1. freestanding HfO2 membrane with (100) faces and 8 cation layers, derived from the tetragonal P42/nmc polymorph, 3 adsorbed NH3 per face per 37 Å² surface unit cell, indices based on a 3.6 × 3.6 × 5.2 Å unit cell: r2SCAN on r2SCAN+rVV10 geometries (remark: not checked against measurements; rough, as the bare film leaves this phase) energy change from the bare film (per NH3 taken up, negative if favorable) -0.801 eV
2. free-standing (001) slab of polar orthorhombic (Pca21) ZrO2 with 4 cation layers, polar axis along c, 1×2 supercell, 1 O²⁻ transferred from the negative to the positive surface per 53 Å²: LDA on r2SCAN+rVV10 geometries (remark: not checked against measurements; it may have no barrier to the lower form; rough, as the bare film leaves this phase; only metastable) energy change from the bare film (per pair of charges put on the faces, negative if favorable) 1.779 eV
3. freestanding Hf0.5Zr0.5O2 membrane with (112) faces and 8 cation layers, derived from the tetragonal P42/nmc polymorph, indices based on a 3.6 × 3.6 × 5.2 Å unit cell, layered Hf/Zr ordering, 3 adsorbed NH3 per face, 37 Å² surface cell: r2SCAN on r2SCAN+rVV10 geometries (remark: not checked against measurements; it may have no barrier to the lower form; rough, as the bare film leaves this phase; only metastable) energy change from the bare film (per NH3 taken up, negative if favorable) -0.830 eV
4. a free-standing (0001) film of 3 cation layers cut from wurtzite (P63mc) ZnO, 2×2 cell, with 1 × (O²⁻ added on the positive face and O²⁻ taken off on the negative face) per 36 Å² cell: one-shot HSE06 on r2SCAN+rVV10 orbitals and geometries (remark: not checked against measurements; rough, as the bare film leaves this phase) energy change from the bare film (per pair of charges put on the faces, negative if favorable) 2.558 eV